Simulation summary

formula, symmetry, system, method, remark, result, measured
AgGeNO, Pmmn, -, DFT (r2SCAN), -, DOS within ~0.2 eV of E_F 0.141 states/eV per atom, -
ScCuS2, R-3m, -, DFT (r2SCAN), without LO-TO splitting, highest-frequency Γ mode without LO–TO splitting 437 cm⁻¹, -
Cs4OI2, I4/mmm, -, AM05, -, enthalpy of formation -1.6 eV atom⁻¹, -
NaRhF6, R-3, -, MS0, doubtful: it includes the strain energy of another functional's geometry, enthalpy of formation -1.8 eV atom⁻¹, -
Ti4Mn, I4/m, -, HSE03, -, DOS within ~0.2 eV of E_F 0.878 states/eV per atom, -
RbScHgBr6, P312, -, DFT (LDA), doubtful: it relaxed to a cell whose proportions differ from the given one's by over 8%, V/N 31 Å^3/atom, -
CaMgAgEu, F-43m, -, DFT (r2SCAN), not the ground state, DOS within ~0.2 eV of E_F 1.067 states/eV per atom; mean carrier speed at the Fermi energy 3.794 10⁵ m/s; spin polarization ratio near the Fermi energy 20.05 %; Voigt–Reuss–Hill shear modulus 13.27 GPa; polycrystalline Young's modulus (Hill) 34.65 GPa; second-order elastic constant C11 39.96 GPa, -
LaCu2Ag3, P6/mmm, -, SevenNet-l3i5 (machine-learned potential), -, second-order elastic constant C44 29.05 GPa; Voigt-Reuss-Hill Poisson ratio ν_VRH 0.351; aggregate compressional wave velocity V_P 3.750 km s⁻¹; transverse sound velocity v_t of the polycrystalline aggregate 1.797 km s⁻¹; elastic Debye temperature θ_D 223.1 K, -
NbRuSi, I4mm, -, hybrid DFT (HSE06), -, computed bandgap energy 0.0 eV, "NbRuSi (TiFeSi type, oI36, Ima2): band gap 0 eV (a metal, no gap)"
ZnGe3O4, Pmm2, -, r²SCAN+rVV10, -, hole effective mass m_h* harmonically averaged over directions 0.656 m₀, -
BaO4I2, Ccce, -, DFT (PBEsol), doubtful, mean high-frequency relative permittivity 4.824; zero-frequency electronic refractive index (directional average) 2.196, -
Pb4HgS5, R-3m, -, hybrid DFT (HSE06), without LO-TO splitting, highest-frequency Γ mode without LO–TO splitting 243 cm⁻¹, -
As2SeSCl2, Pm, -, HSE06+D3(BJ), doubtful: the cell and its end members may not have kept one structure, enthalpy of mixing ΔH_mix from the P21/m end members AsSCl and AsSeCl 3.040 meV/atom, -
CdIn2SiO6, R3, -, r²SCAN+D4, -, computed minimum vertical band gap 2.311 eV, -
Mn2RuSi, Pmmm, -, DFT (PBEsol), doubtful; without LO-TO splitting, highest-frequency Γ mode without LO–TO splitting 369 cm⁻¹, -
Al3Ge, Pm-3m, -, DFT (LDA), -, lowest ω_opt(Γ) (< 0 if imaginary) 63.74 cm⁻¹, -
AlLaNi2As2, P-3m1, -, SevenNet-0 (machine-learned potential), without LO-TO splitting, highest-frequency Γ mode without LO–TO splitting 349 cm⁻¹, -
KNaTeCl6, P312, -, DFT (LDA), doubtful, effective mass of electrons 1.58 m₀, -
Mg2SiTe4, I-42m, -, AM05, doubtful: it includes the strain energy of another functional's geometry, enthalpy of formation -0.4 eV atom⁻¹, -
CdYAuGa, F-43m, -, WC, -, V/N 20 Å^3/atom, -
CaLa2Cd3, P4/mmm, -, DFT (LDA), -, DOS within ~0.2 eV of E_F 0.969 states/eV per atom, -
K2CdBrCl3, Cm, -, DFT (PBEsol), -, effective mass of electrons 0.39 m₀, -
AgAu2TeSe3I, Cm, [001] axis strained uniaxially by -1.5%, DFT (PBEsol), -, V/N 27 Å^3/atom, -
K3H2Br, P-3m1, -, DFT (PBEsol), doubtful, hole effective mass m_h* harmonically averaged over directions 4.196 m₀, -